DFT results

* TaNb5C2N4 [C2/m], -0.8% biaxial strain in the (010) plane: r2SCAN longest center-to-vertex distance in the C coordination polyhedron 2.184 angstrom, strain perpendicular to the (010) plane 0.594 %
* NbMoCN [C2], -1% biaxial strain in the (001) plane: PBEsol longest center-to-vertex distance in the C coordination polyhedron 2.239 angstrom, strain perpendicular to the (001) plane 0.659 %
* SnSi$_5$C$_6$ [C2, monoclinic], +2.4% biaxial strain in the (100) plane: r2SCAN longest center-to-vertex distance in the C coordination polyhedron 2.149 angstrom, strain perpendicular to the (100) plane -0.639 %
* Hf4CN2 [Cmme], +1.6% biaxial strain in the (001) plane: PBEsol longest center-to-vertex distance in the C coordination polyhedron 2.310 angstrom, strain perpendicular to the (001) plane -1.320 %
* Nb$_4$CP$_3$ [Pmmm, orthorhombic], at 15 GPa: PBEsol longest center-to-vertex distance in the C coordination polyhedron 2.398 angstrom, volume change -6.538 %
* Pb3C2Ge [Cmc21]: PBEsol longest center-to-vertex distance in the C coordination polyhedron 2.360 angstrom
* Si$_2$CGe [Cm, monoclinic], +1.2% biaxial strain in the (010) plane: PBEsol longest center-to-vertex distance in the C coordination polyhedron 2.126 angstrom, strain perpendicular to the (010) plane -1.970 %
* NbMnC [Pnc2, orthorhombic], +1.2% uniaxial strain along [001]: PBEsol longest center-to-vertex distance in the C coordination polyhedron 2.126 angstrom, strain averaged over the two transverse directions -0.271 %